Simulation summary

| crystal | symmetry | functional | E_f [eV atom⁻¹] |
|---|---|---|---|
| Ba1 Cl8 Ga2 Hf1 | P2/m, No. 10 | r2SCAN+rVV10 | -1.9 |
| SrMgN | Cmcm | r2SCAN+rVV10 | -0.8 |
| Bi2 C1 La4 | P21/m, No. 11 | r2SCAN+rVV10 | -0.8 |
| Au1 K1 Se1 | Cmcm, No. 63 | r2SCAN+rVV10 | -0.8 |
| Pd4AuGaP | P4/mmm | DFT-r2SCAN | -0.5 |
| Bi4 Pd1 Pt3 Sr2 | P-4m2, No. 115 | r2SCAN+rVV10 | -0.6 |
| FrBrF4 | Immm | DFT-r2SCAN | -1.7 |
| Ge1 O6 Pr2 Zn1 | R-3, No. 148 | DFT-r2SCAN | -2.7 |
| Li1 O6 Pr2 Rh1 | P21/c, No. 14 | DFT-r2SCAN | -2.5 |
| Ba1 Li1 Te3 Tm1 | Cmcm, No. 63 | r2SCAN+rVV10 | -1.7 |
| C2 Cl4 N3 P1 | Cmcm, No. 63 | r2SCAN+rVV10 | -0.3 |
| Al1 Sc5 Sn3 | P63/mcm, No. 193 | DFT-r2SCAN | -0.7 |
| Al1 Ga3 Ir4 Y2 | P-4m2, No. 115 | DFT-r2SCAN | -0.9 |
| Au2 Ce1 Na1 P2 | P-3m1, No. 164 | DFT-r2SCAN | -0.8 |
| Rh3In2Sb | Cmcm | DFT-r2SCAN | -0.4 |
| Bi1 Cs1 Cu1 Te3 | P21/m, No. 11 | r2SCAN+rVV10 | -0.5 |
| Mg1 Sb2 Sn2 | Cmc21, No. 36 | r2SCAN+rVV10 | 0.0 |
| Ag4TeS | C2/c | DFT-r2SCAN | -0.1 |
| C6 Hf1 Ta5 | C2/m, No. 12 | DFT-r2SCAN | -0.8 |
| Cr23C6-type Ni21Al2B6 | - | DFT-r2SCAN | -0.3 |
| F6 Li1 Sr1 V1 | P-31c, No. 163 | r2SCAN+U | -3.6 |
| Co4 Ga9 Sc11 | Cmmm, No. 65 | DFT-r2SCAN | -0.6 |
| Mo8 Nb2 V1 | P1, No. 1 | DFT-r2SCAN | -0.1 |
| P2 Pt8 Y1 | C2/m, No. 12 | DFT-r2SCAN | -0.7 |
| Ba1 Ce1 Mo1 N4 | P21/m, No. 11 | DFT-r2SCAN | -1.1 |
| CaHf(SO4)3 | R3c | DFT-r2SCAN | -2.2 |
| Ca2 Rh5 Si2 Ti1 | P4/mbm, No. 127 | DFT-r2SCAN | -0.8 |
| Ni1 S1 Zr3 | Pnma, No. 62 | DFT-r2SCAN | -0.9 |
| I6 Li2 Th1 | P-31c, No. 163 | r2SCAN+rVV10 | -1.4 |
| Ba2 Np1 O6 Ru1 | Fm-3m, No. 225 | r2SCAN+U | -2.8 |
| V2Mo | Fmmm | DFT-r2SCAN | -0.1 |
| In2 Mo1 O9 Ra3 | P-3m1, No. 164 | DFT-r2SCAN | -2.5 |